[r2SCAN+rVV10] tetragonal NbTiSi₂Te₂ [P4mm, No. 99]: modulus of rigidity (G) = 40 GPa, E = 97 GPa
[r2SCAN meta-GGA] cubic Be₁₆Pd₄Li₃Si [P-43m, No. 215]: modulus of rigidity (G) = 116 GPa, E = 269 GPa
[r2SCAN meta-GGA] monoclinic SnTiHfO₆ [P2₁/c, No. 14]: modulus of rigidity (G) = 84 GPa, E = 220 GPa
[r2SCAN meta-GGA] monoclinic potassium iron disulfide [C2/c, No. 15]: modulus of rigidity (G) = 15 GPa, E = 38 GPa
[r2SCAN meta-GGA] monoclinic Cd₂Te₃O₈ [C2/c, No. 15]: modulus of rigidity (G) = 19 GPa, E = 48 GPa
[r2SCAN+rVV10] triclinic PdNiP₄ [P-1, No. 2]: modulus of rigidity (G) = 71 GPa, E = 179 GPa
[r2SCAN+rVV10] orthorhombic InSi₂P [Pmm2, No. 25]: modulus of rigidity (G) = 48 GPa, E = 119 GPa
[r2SCAN meta-GGA] 2H-gallium(III) phosphide: modulus of rigidity (G) = 57 GPa, E = 141 GPa; vs experimental value: GaP (F-43m): shear modulus = 56.5 GPa, Young's modulus = 142 GPa